First-principles data

Crystal, Symmetry, Case, Functional, Result
platinum dialuminide (PtAl2), "Fm-3m, no. 225", scandium substituting for platinum (Sc_Pt), r²SCAN, Bader charge on Sc 1.28 e; μ(Sc) 0 Bohr magnetons; relaxation volume ΔV_rel 11.2 Å^3; d_min(Sc-Al) 2.83 angstrom; d_min(Sc-Pt) 3.33 angstrom
single Sc atom on freestanding 1H-WSe2 monolayer with two adjacent Se column vacancies (four Se atoms missing), -, where the atom settles on the sheet, r²SCAN+rVV10, Bader charge of Sc 1.46 e; m_Hirshfeld(Sc) 0.06 Bohr magnetons; spin moment of the whole cell (N↑ − N↓) 1 Bohr magnetons; shortest Sc–W interatomic distance 2.69 angstrom; shortest Sc–Se interatomic distance 2.70 angstrom